{"compound": "rhombohedral Dy4Ni9Si4P", "space_group": "R-3m", "method": "PBE", "unit-cell edge length a [Å]": 5.159, "cell length c [Å]": 33.63}
{"compound": "orthorhombic BaPbZr2O6", "space_group": "Amm2", "system": "-2.4% biaxial strain in the (001) plane", "method": "PBEsol", "V/N [Å³/atom]": 14.2}
{"compound": "InGaAsP", "space_group": "Pmm2", "method": "MACE-MPA-0 (machine-learned potential)", "remark": "without LO-TO splitting", "highest phonon wavenumber at q = 0 (without LO–TO splitting) [1/cm]": 309}
{"compound": "tetragonal HfTeF2", "space_group": "P4/mmm", "system": "+2% biaxial strain in the (001) plane, other dimensions held", "method": "PBEsol", "mean nearest-neighbour distance [Å]": 2.254}